{"formula": "protolytic elimination of HCl from Mo(CH3O)2Cl2 + CH3OH to form Mo(CH3O)3Cl in the gas phase", "xc": "PBE0-D3(BJ)//ωB97X-D3(BJ)", "remark": "the same calculation in ωB97M-V missed its lab check on transition metals' reaction enthalpies", "reaction enthalpy ΔH_r (298 K) [kJ mol⁻¹]": 26.7}
{"formula": "silicon dangling bond back-bonded to three silicon atoms near the interface of HfO2 with Si(001)", "case": "0.7 Å into the Si from interface 2, the lower (001) face of Si against HfO2, total charge 0, reaction: Si-H + H2O → Si-OH + H2", "xc": "RPBE", "remark": "one path at one site in one model; an end point may not be fully relaxed; more than one step, with one saddle converged; not checked against measurements", "transition-state energy E_TS referenced to the isolated neutral passivated dangling bond and H2O(g) [eV]": 0.65}
{"formula": "ML GaSe/ML Al2Se3 vdW heterostructure (Al2Se3 in the polar α-In2Se3 phase)", "case": "1×1/1×1 interface, polar sheet strained to commensurability, its P toward GaSe, contact on its CN = 4 side", "xc": "HSE06 on r²SCAN+rVV10 geometries", "remark": "not checked against measurements", "valence band maximum at 0.24 of the way from Γ to M relative to the upper vacuum level [eV]": -5.215, "projected weight of the highest-energy valence band state on layer 1 from the bottom [%]": 100, "projected weight of the highest-energy valence band state on layer 2 from the bottom [%]": 0.00, "Γ-point CB edge position vs. top vacuum level [eV]": -3.363, "projected weight of the lowest-energy conduction band state on layer 1 from the bottom [%]": 7, "projected weight of the lowest-energy conduction band state on layer 2 from the bottom [%]": 93}
{"formula": "GaSb", "case": "defect pair of the H interstitial and the H interstitial, charge 0, C1 but nearly Cs symmetry, local vibrational mode: the 3rd highest of 4, mainly a rattling of the whole H2 molecule", "xc": "r2SCAN meta-GGA", "isotope shift of the harmonic frequency on replacing both H atoms of the defect with D [cm⁻¹]": -173.0, "H/D wavenumber ratio in the harmonic approximation on deuteration of both of the defect's hydrogen atoms": 1.407}
{"formula": "S replacing a dangling-bond N atom whose three back-bonds go to Ga, near the Si3N4/GaN interface on the polar faces of GaN", "case": "1.0 Å deep in GaN, interface 2, N-face (000-1) GaN/Si3N4", "xc": "r2SCAN meta-GGA", "remark": "one site in one model; the defect moves or rebonds away from this site; not checked against measurements", "passivation reaction energy (negative if exothermic) exchanging atoms with orthorhombic S8 and N2 molecules (Fermi level at mid-gap of GaN) [eV]": -0.27}
{"formula": "alpha-Al2O3", "case": "defect pair of Hf incorporated on the Al sublattice and La incorporated on the Al sublattice, most stable configuration of each charge state", "xc": "HSE06 hybrid DFT", "remark": "not checked against measurements", "relaxation volume in charge state 0 [Å^3]": 30.2}
{"formula": "monoclinic HfO2", "case": "defect pair of C incorporated on the O sublattice and La incorporated on the Hf sublattice, O site, CN = 3 (Hf), d_avg = 2.08 Å, M = 1 μB (q = +2), 2 μB (q = +1), metastable at q = +2", "xc": "r2SCAN meta-GGA", "remark": "it has rearranged away from the named sites; one charge is never the lowest (negative U)", "ΔQ (+2/+1) [amu^½ Å]": 3.09, "ΔR_max between charge states +2 and +1 [Å]": 0.20}
{"formula": "MgO", "case": "defect pair of N incorporated on the O sublattice and Na incorporated on the Mg sublattice, most stable configuration of each charge state", "xc": "r2SCAN meta-GGA", "remark": "not checked against measurements", "acceptor level (0/1−) above E_v [eV]": 0.95, "pressure coefficient of the (0/-1) transition level relative to the valence band maximum [meV/GPa]": 3, "pressure coefficient of the (0/-1) transition level relative to the conduction band, as depth below the CBM [meV/GPa]": 58}
{"formula": "CN on Al/Co-terminated CoAl(110) with 6.6 preadsorbed AlCl per nm²", "case": "slab cell with a surface area of 0.91 nm²", "xc": "optB88-vdW//rev-vdW-DF2", "remark": "the same calculation in rev-vdW-DF2 missed its lab check on clean surfaces; an adsorbed state may be short-lived", "ΔE_f (vs. CH4(g), NH3(g), H2(g)) [eV]": 1.81, "change in adsorption energy relative to the clean surface (positive = weaker binding) [eV]": 0.23}
{"formula": "CuCl (110)", "case": "reaction Cu* + Cl* + DME(g) → Cu vacancy + CuCl(DME)(g) (DME = 1,2-dimethoxyethane) at a top Cu atom (originally bonded to 3 Cl), 1.60 nm² slab cell", "xc": "r²SCAN+rVV10", "remark": "not checked against measurements; the whole slab distorted, so it may not be the real surface", "overall reaction energy per removed atom [eV]": 1.32}
{"formula": "AlAs", "case": "Al-on-As antisite defect, M_tot = 1 μ_B at q = -1, M_tot = 0 μ_B at q = -2", "xc": "DD-r²SCAN", "remark": "the carrier changes its orbital on the way; from an extrapolated curve; such barriers missed their lab check, and real ones can be far lower", "height of the crossing point above the initial-state minimum in the configuration coordinate diagram, hole capture at q = -2 [eV]": 1.71}
{"formula": "zinc-blende BP", "sg": "F-43m", "case": "Pd on B's site, with the pure elements as reservoirs", "xc": "HSE06 hybrid DFT", "remark": "a hybrid suits this metal reservoir poorly; not checked against measurements", "formation energy ΔE_f with the Fermi level at the center of the bandgap [eV]": 3.80, "lowest-formation-energy charge state at midgap [e]": 0.00, "defect formation energy at the valence band maximum (q = +2) [eV]": 3.06, "defect formation energy at the valence band maximum (q = +1) [eV]": 3.07, "defect formation energy at the valence band maximum (q = 0) [eV]": 3.80, "defect formation energy at the valence band maximum (q = -1) [eV]": 5.21}
{"formula": "NbN", "sg": "P-6m2", "case": "Sb migration by the vacancy mechanism, on Nb's site, paired with a vacancy of Nb", "xc": "r2SCAN meta-GGA", "Bader charge of Sb in the lowest-energy configuration [e]": 1.13, "local magnetic moment on Sb in the most stable configuration [Bohr magnetons]": 0, "relaxation volume Ω_rel of the lowest-energy state [Å^3]": 0.8, "shortest Sb–N interatomic distance in the most stable configuration [Å]": 2.20}
{"formula": "the second intermediate in the aqueous cleavage of the Si-Si bond of SiF3-SiH2OH (a cluster model of silicon) by HF2⁻", "case": "3 further explicit waters, etchant at 1 mol/L, associative path; at this point: adduct", "xc": "ωB97M-V/SMD//B3LYP-D4", "Si(central)–Si(leaving) Wiberg index": 0.75, "q_IAO(central Si) [e]": 1.73, "IAO atomic charge on the departing Si atom [e]": 0.57}
{"formula": "gaseous WCl3Br2", "case": "name: dibromotrichlorotungsten", "xc": "G0W0@ωB97X-D3(BJ)//ωB97X-D3(BJ)", "remark": "not checked against measurements", "vertical ionization energy from occupied level 7 (counted from the HOMO, degenerate levels as one) [eV]": 11.7, "vertical ionization energy from occupied level 8 (counted from the HOMO, degenerate levels as one) [eV]": 12.5, "vertical ionization energy from occupied level 9 (counted from the HOMO, degenerate levels as one) [eV]": 13.0, "vertical ionization energy from occupied level 10 (counted from the HOMO, degenerate levels as one) [eV]": 13.3, "vertical ionization energy from occupied level 11 (counted from the HOMO, degenerate levels as one) [eV]": 13.5, "vertical ionization energy from occupied level 12 (counted from the HOMO, degenerate levels as one) [eV]": 13.8}
{"formula": "amorphous InZnO_x (In/Zn = 1/2)", "case": "In atom (bonded to 5 O; to 6 O without the defect; 2.50 Å from the defect) at an O vacancy holding one H (charge +1; as H on metal; the missing O was bonded to 2 In and 2 Zn; nearest metals Zn at 2.0 Å, In at 2.1 Å, Zn at 2.1 Å, In at 2.5 Å and Zn at 2.9 Å)", "xc": "r2SCAN meta-GGA", "remark": "such values missed their lab check, which had only other elements; a learned potential made the glass", "¹¹⁵In quadrupolar coupling constant C_Q [MHz]": 264, "asymmetry parameter of the nuclear quadrupole interaction": 0.45}
{"formula": "the reaction IrF6* + B* → IrF5* + BF* on Ir(100)", "xc": "optB88-vdW//rev-vdW-DF2", "remark": "this method puts whole depositions too far uphill", "reaction energy at infinite separation of the adsorbed species [eV]": -2.57}
{"formula": "fluorinated anatase TiO2(101) (10.3 F nm⁻²)", "case": "reaction Ti(NMe2)* + F* + Ga(NMe2)3(g) → Ti(NMe2)2* + GaF(NMe2)2(g) at a top Ti atom (originally bonded to 4 O and 2 F), 1.16 nm² slab cell", "xc": "HSE06-D3(BJ)//r²SCAN+rVV10", "remark": "not checked against measurements; a state may be metastable", "ligand uptake energy (negative = exothermic) [eV]": 0.32}
{"formula": "HfZrO4", "sg": "Pc", "case": "Mg on Hf's site next to interstitial H, net spin 1 μB at charge 0 and 0 μB at charge -1, in a metastable form at charge 0", "xc": "HISS", "remark": "one charge is never the lowest (negative U); the host itself traps this carrier about as well; this method missed its lab check", "acceptor level (0/1−) above E_v [eV]": 1.15, "acceptor level (0/1−) below E_c [eV]": 5.35}
{"formula": "clean GaN(10-10) surface", "case": "ordered monolayer of the carboxylic acid C9H18O2 (R-COOH → RCOO* + H*, R = octyl, H* on a surface anion), 2-molecule cell, 2.43 molecules/nm²", "xc": "r²SCAN+rVV10 on rev-vdW-DF2 geometries", "remark": "this kind of calculation missed its lab check; such changes were mostly too negative", "work function shift ΔΦ on coating (vacuum-level step, excluding band bending) [eV]": -1.16}
{"formula": "a-SiO2 with OH:Si = 1:6 (Si36O75H6 cell)", "case": "reaction Si-O + H2S → Si-SH + H-O of one molecule with one Si-O bond, attack on Si bonded to 4 O, cleaving one typical 1.59 Å bond to O that bridges 2 Si at 172°", "xc": "r²SCAN+rVV10", "remark": "the glass is a bond-switching model; the attacked bond doesn't fully break", "transition-state ΔZPE with respect to the free molecule and the bare glass [eV]": 0.10, "ZPE-corrected minus uncorrected reaction energy (both measured from the free gas and the empty glass) [eV]": 0.16}
{"formula": "AlSb (F-43m) with Mg on 1.56% of the Al sites (2.7×10²⁰ cm⁻³)", "case": "periodic array of neutral dopants, at the undoped r2SCAN+rVV10 lattice, no spin-orbit coupling", "xc": "r2SCAN meta-GGA", "remark": "not checked against measurements", "VBM position above E_F [eV]": 0.105, "conduction band edge energy measured from the Fermi level [eV]": 1.552}
{"formula": "breaking of the Al-As bond in a cluster model of AlAs, AlCl2(H2O)-AsH2, on reaction with HCl in the aqueous phase", "case": "3 additional explicit water molecules, 1 M preassociated etchant, incoming ligand binds to the metal first", "xc": "PBE0-D3(BJ)/SMD//B3LYP-D4", "remark": "this method missed its lab check; the vibrations don't confirm a saddle; includes the metal's uptake of water; the metal may hold too few waters", "G_rel of the 3rd TS (Al-As bond-breaking step, T = 25 °C, zero at isolated reactants) [kJ mol⁻¹]": -38.6}
{"formula": "the aqueous cleavage of the Si-N bond of Si(OH)2F-NHSiH3 (a cluster model of silicon nitride) by H2F3⁻", "case": "3 further explicit waters, etchant at 1 mol/L, associative path", "xc": "ωB97M-V/SMD//B3LYP-D4", "remark": "this method missed its lab check; ωB97M-V's Si-N barriers are far below those from measured etch rates", "Gibbs free energy barrier at 25 °C (largest rise from the reactants or any preceding minimum) [kJ mol⁻¹]": 41.4, "log10(k_Eyring/s⁻¹) per bond at 25 °C with 1 mol/L etchant": 5.5, "base-10 logarithm of the second-order rate constant per bond in L/(mol·s) from the Eyring equation at 25 °C and infinite dilution": 5.5}